{"compound": "bare α-Al2O3(0001)", "system": "band of the rock of CH3 bonded to Si (mixed with the antisymmetric Si-C stretch of CH3 bonded to Si; the 2nd highest in wavenumber of 3 such; 2 modes per cell) at the reacting site after the step SiMe3(NMe2) → SiMe3* + NMe2*, 1.4 nm² cell", "method": "r²SCAN+rVV10", "remark": "such values missed their lab check in r2SCAN+rVV10; the product may have lower forms", "intensity-weighted centroid of the harmonic frequencies [cm-1]": 784}
{"compound": "amorphous InGaZnO4 (cooled at 3 K/ps)", "system": "O atom (neighbours Zn at 1.87 Å (which has 3 O), In at 2.15 Å (5 O), In at 2.16 Å (4 O), Zn at 2.40 Å (5 O); 3.57 Å from the defect) at an O vacancy (charge +1; the missing O was bonded to 1 In, 1 Ga and 1 Zn; nearest metals In at 2.0 Å, Zn at 2.0 Å, Ga at 2.6 Å, Ga at 3.2 Å and In at 3.8 Å)", "method": "HSE06 on r²SCAN geometries", "remark": "not checked against measurements; a learned potential made the glass; it may ionize in a larger cell; this form is never the stable one in HSE06", "isotropic hyperfine interaction constant of the ¹⁷O nucleus [MHz]": -49.7, "¹⁷O HFC tensor principal value of least magnitude [MHz]": -44.2, "intermediate-magnitude principal value of the ¹⁷O hyperfine tensor [MHz]": -44.3, "¹⁷O hyperfine principal value (largest in magnitude) [MHz]": -60.4}
{"compound": "otherwise H-terminated Si(001)-(2×1)", "system": "reaction SiH3Cl(g) → SiH3* + Cl* (dissociative adsorption; SiH3 goes to the Ge atom and Cl to the Si atom) at the two atoms of one dimer (bare Si and bare Ge), 2.36 nm² supercell", "method": "rev-vdW-DF2//r²SCAN+rVV10", "remark": "not checked against measurements", "pre-reaction adsorption energy, negative when bound [eV]": -0.42, "energy of reaction, from isolated reactants to product [eV]": -1.95}
{"compound": "second transition state in the aqueous cleavage of the Si-N bond of Si(NH2)2F-NH2 (a cluster model of silicon nitride) by HF with H3O⁺", "system": "3 further explicit waters, etchant at 1 mol/L, its parts already together, associative path; at this point: Si-O forms", "method": "B3LYP-D4/C-PCM", "Si–N_LG distance (LG: leaving group) [Å]": 1.921, "imaginary frequency (absolute value) [cm-1]": 106, "length of the partially formed Si-O bond [Å]": 2.576, "entering group–reaction centre–leaving group angle [deg]": 90}
{"compound": "wurtzite GaN doped with Mg on 12.5% of cation sites and charge-compensated by vacancies on 4.17% of the N sites", "system": "fully relaxed, single Ga42Mg6N46 SQS, single domain", "method": "HSE06", "remark": "the same calculation in r2SCAN+rVV10 missed its lab check", "piezoelectric tensor component d33 [pm/V]": 4.3, "piezoelectric tensor component d31 [pm/V]": -2.0, "piezoelectric tensor component d15 [pm/V]": -3.9, "d33,f (clamped film, along c) [pm/V]": 3.11}
{"compound": "baddeleyite-type HfO2", "system": "hafnium-site tantalum (TaHf), charge -1, spin 1, about C1 symmetry, nucleus: Ta with 7 O at 2.10 to 2.26 Å, part of the defect and with the most spin", "method": "PBEsol on HSE06 geometries", "integrated spin magnetization in the atom's Voronoi volume [electrons]": 1.049}
{"compound": "Al", "space_group": "Fm-3m, no. 225", "system": "Sn_Al at the ISF on the (111) plane", "method": "RPBE on rescaled r²SCAN geometries (VASP)", "remark": "not checked against measurements", "ΔE_seg (site adjacent to the fault plane, nearest position, negative = segregation favored) [eV]": -0.089}
{"compound": "free pair of neutral cobalt and selenium atoms", "system": "ΔE = E_pair − ΣE_atom, lowest electronic state identified", "method": "scalar-relativistic Hartree-Fock", "remark": "not checked against measurements", "potential energy of interaction with the atoms 0.6 Å apart [eV]": 821.3, "potential energy of interaction with the atoms 0.7 Å apart [eV]": 480.3, "potential energy of interaction with the atoms 0.8 Å apart [eV]": 286.5, "potential energy of interaction with the atoms 0.9 Å apart [eV]": 173.0, "potential energy of interaction with the atoms 1 Å apart [eV]": 106.0, "potential energy of interaction with the atoms 1.1 Å apart [eV]": 66.33}
{"compound": "ordered Hf0.5Zr0.5O2", "space_group": "Pc, no. 7", "system": "complex of hafnium-site gallium and hafnium-site silicon (GaHf–SiHf), polar orthorhombic phase, Hf and Zr in alternate (001) planes, charge -1, atom: Si with 4 O at 1.64 to 1.69 Å, part of the defect", "method": "r²SCAN", "Si Bader charge q (ground state) [e]": 3.18}
{"compound": "zinc-blende CdS", "space_group": "F-43m", "system": "Sb on S's site", "method": "r²SCAN", "net atomic charge of Sb from Bader analysis, defect charge state +5 [e]": 1.22, "net atomic charge of Sb from Bader analysis, defect charge state +3 [e]": 0.49, "net atomic charge of Sb from Bader analysis, defect charge state -1 [e]": -0.54}
{"compound": "interstitial O at the asymmetric 52.2° grain boundary (3 -4 0)/(2 -11 10) (Σ75) in fcc Ir", "system": "site ranked 42 of 132 from the most stable by a learned potential, 0.9 solute atoms per nm²", "method": "r²SCAN", "minimum O–Ir separation [Å]": 1.97, "Bader charge of the O solute [e]": -0.93, "Voronoi cell volume of the O solute [Å³]": 11.4}
{"compound": "hydroxylated α-cristobalite SiO2(101) (single silanols, 4.9 OH/nm²)", "system": "band of the bend of OH bonded to Hf and Si (one mode per cell) at the reacting site before the step O-HfCl3* + NH3 → O-HfCl2(NH2)* + HCl (earlier: HfCl4 binds at O-H and loses Cl as HCl), 1.6 nm² surface cell", "method": "rev-vdW-DF2", "remark": "not checked against measurements", "out-of-plane IR intensity per cell [km/mol]": 85}
{"compound": "a free-standing (101) film of 6 cation layers cut from polar orthorhombic (Pca21) ZrO2", "system": "polar axis c, with 1 × (F⁻ added on the positive face and O replaced by F on the negative face) per 37 Å² cell", "method": "HSE06 on r²SCAN+rVV10 geometries", "remark": "this method missed its lab check; the k-mesh can miss a band edge", "ionisation energy from the bulk band edge (polarisation's positive face) [eV]": 7.66, "ionization energy from the bulk VBM at the negative polar surface [eV]": 8.45}
{"compound": "a-GaZnO (Ga:Zn = 1:5)", "system": "Ga atom (bonded to 4 O; 3.78 Å from the defect) at an O vacancy holding one H (charge +1; as H on metal; the missing O was bonded to 4 Zn; nearest metals Zn at 1.8 Å, Zn at 1.9 Å, Zn at 1.9 Å, Zn at 2.7 Å and Ga at 3.8 Å)", "method": "r²SCAN", "remark": "not checked against measurements; a learned potential made the glass; without the cell's charged background, about 0.2 eV higher per unit of positive charge; with the core hole its sign may differ", "initial-state Ga 1s binding energy relative to the average for gallium in the defect-free film [eV]": 0.21, "Ga 1s binding energy shift without final-state effects, relative to the same atom in the absence of the defect [eV]": 0.08}
{"compound": "gas-phase ion-pair formation e⁻ + WOF4(NHMe2) → WF4(NHMe2)⁺ + O⁻ + e⁻", "method": "ωB97M-V//ωB97X-D3(BJ)", "remark": "not checked against measurements", "0 K thermochemical threshold energy [eV]": 12.76}
{"compound": "gaseous WF2", "system": "name: tungsten difluoride", "method": "PBE0-D3(BJ)//ωB97X-D3(BJ)", "remark": "a ground state's spin is unsure", "change in electronic energy from triplet to quintet [eV]": 0.05}